DFT results

When a free-standing (10-10) film of 4 cation layers cut from wurtzite (P63mc) ZnO (bare) is calculated with PBEsol on r2SCAN+rVV10 geometries (remark: not checked against measurements), the surface energy (mean of both faces) is 1.00 J/m2, the energy relative to the bulk wurtzite (P63mc) phase is 261.6 meV per cation and the magnitude of the difference between its faces' vacuum levels is 0.01 eV.
When a free-standing (100)-oriented film of polar orthorhombic HfO$_2$ (Pmn21, 5 cation layers thick) (hkl relative to a 3.4 Å × 5.1 Å × 3.8 Å cell, unpassivated) is calculated with PBEsol on r2SCAN+rVV10 geometries (remark: not checked against measurements), the surface energy (mean of both faces) is 1.91 J/m2, the energy relative to the bulk monoclinic (P21/c) phase is 1040.6 meV per cation, the energy of the crystal that it was cut from relative to the bulk monoclinic (P21/c) phase is 115.1 meV per cation and the magnitude of the difference between its faces' vacuum levels is 0.00 eV.